PBEsol+SOC run on Ce₂Pt₄ZnPb₃ in P4̄m2 finished: computed band-gap energy = 0.00 eV
LDA run on Sc₄AsSe₄ in C2/m finished: density of electronic states g(E) within roughly 0.2 eV on either side of the Fermi level = 0.255 states/eV per atom